Computed values

SiO₂(101) (α-cristobalite, 4.9 single silanols/nm²), band of the free O-H stretch of hydrogen-bonded OH2 bonded to Y (one mode per cell) at the reacting site before the step Y-O-H* + HfCl4 → Y-O-HfCl3* + HCl (earlier: YCp3 binds at O-H and loses Cp as CpH, then H2O replaces the grafted group's Cp with OH, releasing CpH (twice)), cell area 1.6 nm² | rev-vdW-DF2 (remark: such values missed their lab check in r2SCAN+rVV10; one OH had gained or lost an atom beforehand, which the equation doesn't show) | harm. freq. 3681 cm^-1